Calculated properties

Task: estimate the PBE0-D3(BJ)//ωB97X-D3(BJ) result for the gas-phase protolysis Pt(acac)2 + (CH3)3CNH2 → Pt((CH3)3CNH)(acac) + Hacac (Hacac: acetylacetone (enol), acac: acetylacetonate) (remark: the same calculation in ωB97M-V missed its lab check on activation energies; the saddle lies below the separated products).
Answer: activation enthalpy at 298 K (from separated reactants, singlet path) 77.9 kJ/mol

Q: What does ωB97M-V//ωB97X-D3(BJ) give for the gas-phase silylation MoO2I2 + Si2Cl6 → MoO2(SiCl3)I + SiCl3I (remark: not checked against measurements; a lower saddle may exist)?
A: The activation enthalpy at 298 K (from separated reactants, singlet path) is 233.2 kJ/mol.

Q: What does r2SCAN-D4//ωB97X-D3(BJ) give for the gas-phase reaction MoCl5 + SiH3OH → Mo(OSiH3)Cl4 + HCl (second reactant: a molecular model of a lone silanol, in its smallest model; surface modeled: silica) (remark: not checked against measurements)?
A: The activation enthalpy at 298 K (from separated reactants, doublet path) is -3.7 kJ/mol.

Q: What does ωB97M-V//ωB97X-D3(BJ) give for RuF5 + SiH(CH3)3 → RuHF4 + SiF(CH3)3 (gas-phase ligand exchange) (remark: not checked against measurements)?
A: The activation enthalpy at 298 K (from separated reactants, quartet path) is -101.8 kJ/mol.

Q: What does PW6B95-D3(BJ)//ωB97X-D3(BJ) give for the gas-phase protolysis Pt(CH2CHCH2)2 + CH3C(O)OH → Pt(CH2CHCH2)(CH3C(O)O) + CH3CHCH2 (remark: the same calculation in ωB97M-V missed its lab check on activation energies; part of the path wasn't followed, so the barrier may be higher)?
A: The activation enthalpy at 298 K (from separated reactants, singlet path) is 56.6 kJ/mol.

Task: estimate the PW6B95-D3(BJ)//ωB97X-D3(BJ) result for the gas-phase reaction Hf(CH3O)(MeCp)2(CH3) + SiH3OSiOSiH3 → Hf(Si(CH3)(OSiH3)2)(CH3O)(MeCp)2 (second reactant: a molecular model of a twofold Si, which is a silylene; surface modeled: silica) (remark: not checked against measurements).
Answer: activation enthalpy at 298 K (from separated reactants, singlet path) -21.3 kJ/mol

Task: estimate the r2SCAN-D4//ωB97X-D3(BJ) result for the gas-phase abstraction GeCl2 + SiCl3 → GeCl + SiCl4 (remark: the same calculation in ωB97M-V missed its lab check on activation energies; the saddle lies below the separated products).
Answer: activation enthalpy at 298 K (from separated reactants, doublet path) -34.8 kJ/mol

Q: What does r2SCAN-D4//ωB97X-D3(BJ) give for the vapor-phase oxidative addition of HF at the metal center of Ru(dmbd)(CO)2 leading to RuH(dmbd)F(CO)2 (dmbd: 2,3-dimethylbutadiene) (remark: the same calculation in ωB97M-V missed its lab check on activation energies; part of the path wasn't followed, so the barrier may be higher)?
A: The activation enthalpy at 298 K (from separated reactants, singlet path) is 59.4 kJ/mol.

Q: What does CCSD(T)//ωB97X-D3(BJ) give for Al(CH3)2Cl + BBr3 → Al(CH3)BrCl + BBr2CH3 (gas-phase ligand exchange) (remark: not checked against measurements; its basis overbinds saddles with such heavy atoms, so the barrier is probably too low)?
A: The activation enthalpy at 298 K (from separated reactants, singlet path) is 11.6 kJ/mol.

Task: estimate the ωB97M-V//ωB97X-D3(BJ) result for the gas-phase ligand transfer Nb(N(CH3)2)5 + SiH2Cl2 -> Nb(N(CH3)2)4Cl + SiH2ClN(CH3)2 (remark: not checked against measurements).
Answer: activation enthalpy at 298 K (from separated reactants, singlet path) 13.4 kJ/mol

Task: estimate the PBE0-D3(BJ)//ωB97X-D3(BJ) result for the gas-phase oxidative addition Ir(EtCp)(CO) + SiH4 → IrH(EtCp)(SiH3)(CO) (remark: the same calculation in ωB97M-V missed its lab check on activation energies; strong spin-orbit coupling is left out).
Answer: activation enthalpy at 298 K (from separated reactants, triplet path) -2.4 kJ/mol

Task: estimate the r2SCAN-D4//ωB97X-D3(BJ) result for the gas-phase reaction SiH2I2 + CH3SH → SiHI2SCH3 + H2 (remark: the same calculation in ωB97M-V missed its lab check on activation energies).
Answer: activation enthalpy at 298 K (from separated reactants, singlet path) 143.3 kJ/mol

Q: What does ωB97M-V//ωB97X-D3(BJ) give for the gas-phase reaction WO(CH3O)2Cl2 + CH3OH → WO(CH3O)3Cl + HCl (remark: this method missed its lab check on activation energies; the saddle lies below the separated products)?
A: The activation enthalpy at 298 K (from separated reactants, singlet path) is -11.3 kJ/mol.

Q: What does CCSD(T)//ωB97X-D3(BJ) give for the gas-phase reaction Sn(CH3)4 + HCOOH → Sn(HCOO)(CH3)3 + CH4 (remark: the same calculation in ωB97M-V missed its lab check on activation energies; its basis overbinds saddles with such heavy atoms, so the barrier is probably too low)?
A: The activation enthalpy at 298 K (from separated reactants, singlet path) is 104.5 kJ/mol.

Task: estimate the PW6B95-D3(BJ)//ωB97X-D3(BJ) result for B(CH3)3 + GeH4 → BH(CH3)2 + GeH3CH3 (gas-phase ligand exchange) (remark: not checked against measurements).
Answer: activation enthalpy at 298 K (from separated reactants, singlet path) 132.3 kJ/mol

Task: estimate the PBE0-D3(BJ)//ωB97X-D3(BJ) result for the insertion SiH2Cl2(g) + GeH2(g) → GeH2ClSiH2Cl(g) (remark: the same calculation in ωB97M-V missed its lab check on activation energies).
Answer: activation enthalpy at 298 K (from separated reactants, singlet path) -12.7 kJ/mol

Q: What does r2SCAN-D4//ωB97X-D3(BJ) give for the gas-phase reaction B(CH3)(NH2)2 + NH3 → B(NH2)3 + CH4 (remark: the same calculation in ωB97M-V missed its lab check on activation energies)?
A: The activation enthalpy at 298 K (from separated reactants, singlet path) is 189.3 kJ/mol.

Q: What does r2SCAN-D4//ωB97X-D3(BJ) give for HfF4 + GeH3 → HfF3 + GeH3F (abstraction, gas phase) (remark: the same calculation in ωB97M-V missed its lab check on activation energies; the saddle lies below the separated products; strong spin-orbit coupling is left out)?
A: The activation enthalpy at 298 K (from separated reactants, doublet path) is 84.8 kJ/mol.

Q: What does r2SCAN-D4//ωB97X-D3(BJ) give for the gas-phase ligand exchange Sn(CH3)4 + Si(CH3)3(N(CH3)2) → Sn(N(CH3)2)(CH3)3 + Si(CH3)4 (remark: not checked against measurements)?
A: The activation enthalpy at 298 K (from separated reactants, singlet path) is 201.1 kJ/mol.

Q: What does r2SCAN-D4//ωB97X-D3(BJ) give for the gas-phase protolysis MoCp2Cl2 + HI → MoCp2ClI + HCl (remark: the same calculation in ωB97M-V missed its lab check on activation energies; spin-contaminated)?
A: The activation enthalpy at 298 K (from separated reactants, singlet path) is 55.2 kJ/mol.

Q: What does r2SCAN-D4//ωB97X-D3(BJ) give for the gas-phase reaction BCl3 + CH3C(O)OH → BCl2OC(CH3)(O) + HCl (remark: the same calculation in ωB97M-V missed its lab check on activation energies; the saddle lies below the separated products)?
A: The activation enthalpy at 298 K (from separated reactants, singlet path) is -31.2 kJ/mol.